{"formula": "clean Au(111) surface after uptake of 27.5 F atoms/nm²", "case": "lateral cell area of 0.87 nm²", "xc": "r2SCAN+rVV10", "remark": "a rebuilt layer, which a real surface needn't reach; this method missed its lab check on level shifts", "work function [eV]": 7.51, "change in work function from the unmodified surface [eV]": 2.24}
{"formula": "atomic N adlayer on Al-terminated Ni2Al3(10-11)", "case": "simulation cell of 1.21 nm² in the surface plane", "xc": "rev-vdW-DF2", "work function (12.4 per nm²) [eV]": 4.10, "mean Bader charge per adsorbate (12.4 per nm²) [e]": -2.25}
{"formula": "Pt2Si", "sg": "I4/mmm", "case": "freestanding 1.89 nm thick membrane with (001) surface orientation, made, atomic layers: 13, termination: Si on both faces", "xc": "DFT-r2SCAN", "remark": "this method missed its lab check on elements' work functions", "work function [eV]": 4.98}
{"formula": "Al3Pt2", "sg": "P-3m1", "case": "freestanding 0.21 nm thick membrane with (01-12) surface orientation, made, 3-layer slab", "xc": "DFT-r2SCAN", "remark": "this method missed its lab check on elements' work functions; may not be converged in k-points", "work function [eV]": 4.77}